* MoTa [Cmmm], (010)-oriented surface, 9.3 Å thin film: PBE WF 4.6 eV
* BiSbSe3 [R3m], sheet, 3-layer: HSE06 (remark: doubtful) E_vac − E_CBM 4.9 eV